DFT results

Compound  Space group  Case  Method  Calculated minimum direct band gap [eV]  experiment
Ge₄ScBi₃Te₁₀  No. 6  +0.75% biaxial strain in the (001) plane  GGA-PBEsol  0.449  -
ordered Sn₀.₂₅Si₀.₇₅C  No. 156  +3% biaxial strain in the (0001) plane, other dimensions held  PBE0  4.383  -
CdSnS₂  No. 160  -  LDA (VWN)  0.662  -
cubic PbTiO3  Pm-3m  started as Pm-3m  GW (G₀W₀@PBE)  2.837  -
10H-zinc(II) sulfide  -  +1.6% biaxial strain in the (10-10) plane  HSE06@PBE  3.217  unstrained ZnS (sphalerite, F-43m): band gap = 3.6 eV
Zn2SeTe  R3m  +0.5% biaxial strain in the (0001) plane  HSE06@PBE  1.410  unstrained ZnSe0.5Te0.5 (alloy, F-43m): band gap = 2.12 eV
WMo₃Se₄Te₄  No. 44  +2.25% biaxial strain in the (010) plane, other dimensions held  rVV10  0.905  -
Mn2BiCl  P-6m2  -  RPBE  0.495  -